Simulation summary

Calculations on an In atom (neighbours O at 2.06, 2.08 and 2.08 Å; nearest metal Zn at 3.07 Å; 1.89 Å from the defect) with the most spin in its sphere at an O vacancy holding one H (charge 0; as H on metal; the missing O was bonded to 2 In and 2 Zn; nearest metals In at 1.9 Å, In at 2.2 Å, Zn at 2.3 Å, Zn at 2.5 Å and In at 3.5 Å) in amorphous In-Ga-Zn-O (In:Ga:Zn = 1:1:4) with HSE06 on r2SCAN geometries (remark: not checked against measurements; a learned potential made the glass; it may ionize in a larger cell; this method's Ga and In couplings were 30 to 70% too small in two measured radicals; the isotropic part lacks core polarization; this form is never the stable one in HSE06) yield a ¹¹⁵In hyperfine tensor average (A_xx + A_yy + A_zz)/3 of 2503 MHz, a weakest principal hyperfine coupling to the indium-115 nucleus of 2415 MHz, a ¹¹⁵In HFCC (intermediate-magnitude principal component) of 2421 MHz and a principal ¹¹⁵In hyperfine coupling constant of greatest magnitude of 2672 MHz. Calculations on the electron-impact fragmentation of IrHF3 gas into the cation IrHF2⁺ and the atomic anion F⁻ with B2GP-PLYP-D3(BJ)//ωB97X-D3(BJ) (remark: not checked against measurements) yield an E_th (thermochemical, 0 K) of 9.83 eV. Calculations on the reaction Si-H* + TaCl5 → Si-TaCl4* + HCl (ligand exchange on a hydrogen-ended surface) on Si(100)-(2×1):H (one H per dimer atom) (1.18 nm² cell) with HSE06-D3(BJ)//r2SCAN+rVV10 (remark: its k-points omit Γ, so the gap may be too wide) yield a computed gap between the highest occupied and lowest unoccupied levels of the unreacted thin slab (surface states included) of 2.12 eV, an E_HOMO − E_vac of the slab before the reaction step of -5.50 eV, an E_LUMO of the slab vs. vacuum (before the step) of -3.38 eV, a computed transition-state bandgap of the thin slab with surface states included of 1.68 eV, a computed electronic gap of the thin slab model with its surface states following the reaction and release of any volatile product of 1.74 eV and a highest occupied orbital energy E_HOMO of the reacted slab (vacuum level at zero, any gaseous product desorbed) of -5.54 eV. With RPBE//r2SCAN+rVV10, we obtain for the etch reaction 1/2 In2O3(s) + 3 HCl(g) + PEt3(g) → InCl3(PEt3)(g) + 1.5 H2O(g) of In2O3 (bulk) (Ia-3) (remark: only r2SCAN+rVV10 has a lab check's verdict; the last uptake includes an O atom's return to its site) an overall reaction energy per atom removed of -2.37 eV. With harmonic transition-state theory on RPBE//rev-vdW-DF2, we obtain for Mo(PF3)5* → Mo(PF3)4* + PF3* on Mo(110) (remark: only an estimate, as no saddle converged; a reactant or product has no intact minimum) a log10 of the site-normalized backward rate constant in s⁻¹ at unit coverages, 300 °C of -0.9. With PBE0-D3(BJ)//ωB97X-D3(BJ), we obtain for the gas-phase ligand exchange Ir(acac)(CO)2 + Al(CH3)3 → Ir(CH3)(CO)2 + Al(acac)(CH3)2 (acac: acetylacetonate) (remark: not checked against measurements) a molar reaction enthalpy Δ_rH at T = 298 K of -26.4 kJ/mol. Calculations on anatase-type TiO2 containing 2 interstitial H and 1 Ti-site Mg for every 16 formula units (lowest arrangement found, stress-free, space group P1, the ideal anatase cell's axes a ≤ b, single domain at 0 K and fixed strain) with DFT-PBEsol (remark: the same calculation in r2SCAN+rVV10 missed its lab check) yield a mean static dielectric constant ε_0 of 50.2, an ε_s along a of 59.8, a static permittivity in the b direction of 64.8 and a total (ionic + electronic) dielectric constant in the c direction of 26.1. Calculations on interstitial carbon complexed with the hydrogen interstitial in C (carbon) (Fd-3m, No. 227) (charge -1, Cs symmetry, local vibrational mode: the highest of 7 found about its light atoms, mainly a stretch of C-H) with HSE06 at r2SCAN's lattice yield a harmonic frequency of 3826 cm-1. Calculations on aqueous [Pd(C6H5N3)(H2O)3]²⁺ (square planar, singlet, ligand bound by 1 ring N, protonated at ring N; ligand, in any protonation state: benzotriazole) with B3LYP-D4/C-PCM with no outer waters yield a palladium–ring nitrogen bond length of 1.978 Å, a shortest bond distance between palladium and an aqua ligand of 2.051 Å and a maximum Pd–O(water) bond length of 2.070 Å. With G0W0@r2SCAN + r2SCAN+rVV10 relaxation energies, we obtain for a ruthenium-for-molybdenum substitution in 3R-moly disulfide (R3m, No. 160) (remark: less sure for a partly filled d or f shell; a lower state may be missing; not converged with the cell's size; not checked against measurements) an E(0/1-) - E_VBM of 1.19 eV. Calculations on the gas-phase oxidative addition RhCl(CO) + CH4 → RhH(CH3)Cl(CO) with r2SCAN-D4//ωB97X-D3(BJ) (remark: the same calculation in ωB97M-V missed its lab check on transition metals' reaction enthalpies) yield a molar reaction enthalpy Δ_rH at T = 298 K of -88.9 kJ/mol. With RPBE//rev-vdW-DF2, we obtain for CoSi(100) slab with Co/Si termination and a NH adsorbate layer (1.17 nm² cell) (remark: not checked against measurements; the surface itself rearranges; at best metastable in rev-vdW-DF2) an E_f per adsorbate at 15.4 nm⁻² (average, referenced to NH3(g) and H2(g)) of 1.05 eV, an E_f per adsorbate at 16.2 nm⁻² (average, referenced to NH3(g) and H2(g)) of 1.09 eV and an E_f per adsorbate at 17.1 nm⁻² (average, referenced to NH3(g) and H2(g)) of 1.15 eV. With transition-state theory with Eckart tunneling on ωB97M-V//ωB97X-D3(BJ), we obtain for the gas-phase reaction TiCl4 + C6H5OH → Ti(OC6H5)Cl3 + HCl (second reactant: a molecular model of a phenolic hydroxyl; surface modeled: an oxidised carbon mask, or a resist) (remark: not checked against measurements) a log₁₀ reaction probability per collision (100 °C, high-pressure limit) of -9.7, a log₁₀ reaction probability per collision (200 °C, high-pressure limit) of -8.9, a log₁₀ reaction probability per collision (300 °C, high-pressure limit) of -8.3 and a log₁₀ reaction probability per collision (400 °C, high-pressure limit) of -7.8. Calculations on a layer of adsorbed C6H6 on Si-terminated C49 TiSi2(021) (lattice parameters a < c < b) (1.36 nm² cell) with r2SCAN+rVV10//rev-vdW-DF2 (remark: not checked against measurements) yield a ΔE_ads per adsorbate (mean, 0.7 nm^-2, negative = exothermic) of -0.51 eV, a ΔE_ads per adsorbate (mean, 1.5 nm^-2, negative = exothermic) of -0.51 eV, a ΔE_ads per adsorbate (mean, 2.2 nm^-2, negative = exothermic) of -0.50 eV and a ΔE_ads per adsorbate (mean, 2.9 nm^-2, negative = exothermic) of -0.50 eV. With dielectric-dependent range-separated hybrid r2SCAN, we obtain for H adatom on free-standing monolayer MoSi2N4 (remark: depends on the cell's size; one charge is never the lowest in HSE06 (negative U); such values missed their lab check) an E(0/1-) - E_VBM of 1.01 eV, an E_CBM - E(0/1-) of 1.84 eV and a (0/-1) charge transition level relative to the vacuum level of -5.02 eV. Calculations on the decomposition of surface-bound CH2NH to surface-bound CHNH and hydrogen adatom on Ru(0001) with rev-vdW-DF2 (remark: not checked against measurements) yield a surface reaction energy ΔE, each adsorbate in its own cell of -0.48 eV. Calculations on a single F-for-O substitution in an amorphous oxide with cation composition In:Ga:Zn = 3:1:1 (at an O site originally bonded to In at 2.06 Å, In at 2.06 Å, In at 2.17 Å) with DD-PBE0 (remark: a learned potential made the glass; not checked against measurements; one site in one model) yield an E_CBM - E(1+/1-) of -0.07 eV. With PBE0-D3(BJ), we obtain for the gas-phase reaction Ru(CO)4(PEt3) → Ru(CO)4 + PEt3 (remark: this method missed its lab check) a reaction enthalpy for bond cleavage at 298 K of 208.7 kJ/mol and an entropy change of the reaction at 298 K and 1 bar of 192 J/(mol K). With r2SCAN+rVV10, we obtain for the reaction Cu* + en(g) → Cu(en)* (en = ethylenediamine) at a top Cu atom (originally bonded to 4 Cl) on CuCl2(001) (1.67 nm² cell) (remark: not checked against measurements; a lower magnetic state may exist) a reaction energy of ligand uptake of -0.99 eV. With rev-vdW-DF2//r2SCAN+rVV10, we obtain for OH(ads) on β-Si3N4(0001), surface termination 6.0 NH2/nm² + 6.0 NH/nm² (coverage 0.67 per nm², intact) (remark: not checked against measurements; a self-trapped state could be lower; the gap nearly closes, so it's sensitive to the cell and method) an adsorption energy (negative if bound) of -1.25 eV. With HSE06 on r2SCAN geometries, we obtain for GaN (P63mc) with Cd on 2.78% of the Ga sites (1.2×10²¹ cm⁻³) (periodic array of neutral dopants, at the undoped r2SCAN lattice, no spin-orbit coupling) (remark: not checked against measurements; its carriers are neither clearly free nor bound; the valence band edge is ill-defined) a computed mean energy of the lowest minority-spin impurity band in the gap (above the valence band edge) of 0.060 eV, a computed bottom of the lowest minority-spin impurity band in the gap (above the valence band edge) of -0.11 eV, a computed top of the lowest minority-spin impurity band in the gap (above the valence band edge) of 0.57 eV, a degree of occupation of the lowest minority-spin impurity band in the forbidden gap of 75 %, a share on Cd of the lowest minority-spin impurity band in the gap of 10 % and a projected weight on the cadmium dopant's neighbours of the lowest minority-spin impurity band in the band gap of 38 %. Calculations on the Sr + Pt system (two neutral atoms in free space) (lowest electronic state found, relative to the separate atoms) with scalar-relativistic PBE0 (remark: not checked against measurements) yield an interaction energy at a separation of 0.8 Å of 639.7 eV, an interaction energy at a separation of 0.9 Å of 387.7 eV and an interaction energy at a separation of 1 Å of 237.1 eV. Calculations on a Zn atom (bonded to 4 O; 3.61 Å from the defect) (the lower in coupling of 2 such) at interstitial H (charge +1; as a hydroxyl; nearest metals In at 2.6 Å, In at 2.6 Å, Ga at 2.8 Å, Zn at 3.4 Å and In at 3.5 Å) in amorphous InGaZnO4 of low density (4.75 g/cm³) with LAK on r2SCAN geometries (remark: such values missed their lab check; a learned potential made the glass) yield a nuclear quadrupole coupling constant C_Q of ⁶⁷Zn of -21.0 MHz. With DFT-HSE06, we obtain for a Si dangling bond (backed by two O and one Ge) with P in place of the Si near the interface of SiO2 on Ge(001) (1.1 Å into the amorphous SiO2 from interface 2) (remark: one site in one model; not checked against measurements) a passivation reaction energy (negative if exothermic) exchanging atoms with black P and Si (Fermi level at mid-gap of Ge) of 1.18 eV. With harmonic transition-state theory on rev-vdW-DF2, we obtain for formation of cyclo[CCCH2CHCHCHCH2CH]* and H* from cyclo[CCHCH2CHCHCHCH2CH]* on the Rh(111) facet (remark: this method missed its lab check on barriers) a log10 of the rate constant of the forward reaction in s⁻¹ at 200 °C of 9.4, a log10 of the rate constant of the forward reaction in s⁻¹ at 300 °C of 10.1, a log10 of the rate constant of the forward reaction in s⁻¹ at 400 °C of 10.5 and a log10 of the site-normalized backward rate constant in s⁻¹ at unit coverages, 300 °C of 8.0. With LAK, we obtain for an O vacancy in a stack of amorphous Al2O3 between TiN(001) electrodes (3.8 Å from the electrode's outer plane at interface 1, in the amorphous Al2O3, at a site bonded to 3 Al, 8.6×10¹³ per cm²) (remark: one site in one model; unstable Bader basins) a ΔN_Bader of the electrode due to the defect (positive for electrons gained) of 0.05. With ωB97M-V//ωB97X-D3(BJ), we obtain for the gas-phase dissociation LuMe2⁻ → LuMe + CH3⁻ (remark: not checked against measurements) an energy of dissociation at 0 K of 2.97 eV. Calculations on a hafnium–oxygen divacancy in monoclinic hafnium(IV) oxide (P2_1/c, No. 14) (charge -3, spin 1/2, on the O site with 3 Hf at a mean 2.08 Å, about C1 symmetry, nucleus: Hf with 7 O at 2.05 to 2.25 Å, 3.37 Å from the atom with the most spin) with PBEsol on HSE06 geometries (remark: hardly checked against measurements for such a metal; the orbital term is left out, and may be large; the isotropic part lacks core polarization) yield an isotropic hyperfine coupling constant of ¹⁷⁷Hf of 24.4 MHz and a ¹⁷⁷Hf anisotropic hyperfine parameter b (A∥ = a + 2b) of -0.49 MHz. With r2SCAN+rVV10, we obtain for the reaction Zr-O + H2 → Zr-H + H-O of one molecule with one Zr-O bond in a-ZrO2 (at one 2.16 Å bond picked for a low product, with the attacked Zr bonded to 6 O, and the leaving O to 3 Zr at angles of 101° and 102° to the bond) (remark: a learned potential made the glass; other bonds change too; includes a lasting rearrangement of the glass) a ZPE correction to the energy of the reactant complex (relative to the isolated molecule and pristine glass) of 0.21 eV. With DFT-PBEsol, we obtain for cobalt incorporated on the nickel sublattice at the Σ5 (310) symmetric tilt grain boundary about [001] in CsCl-type NiAl (1.29 solute atoms per nm²) (remark: the solute's site lies off the boundary plane; the functionals differ on the solute's moment) a Co solute magnetic moment of 0.00 μB. With scalar-relativistic ωB97M-V, we obtain for the H + Ni system (two neutral atoms in free space) (lowest electronic state found, relative to the separate atoms) (remark: not checked against measurements) an interaction energy at a separation of 0.25 Å of 396.6 eV, an interaction energy at a separation of 0.3 Å of 255.5 eV, an interaction energy at a separation of 0.35 Å of 169.4 eV, an interaction energy at a separation of 0.4 Å of 115.3 eV, an interaction energy at a separation of 0.45 Å of 80.37 eV and an interaction energy at a separation of 0.5 Å of 57.15 eV. Calculations on the first transition state in the aqueous cleavage of the Si-N bond of Si(OH)3-N(CH3)2 (a cluster model of SiCN) by acid hydrolysis with H3O⁺ (3 further explicit waters, etchant at 1 mol/L, associative path; at this point: Si-O forms) with ωB97M-V/SMD//B3LYP-D4 yield a Si–N(leaving group) Wiberg bond index of 0.48, a net atomic charge of the silicon centre from intrinsic atomic orbitals of 1.87 e, an IAO charge on the leaving N of -0.48 e and a Wiberg bond index (WBI) for the incipient Si–O bond of 0.24.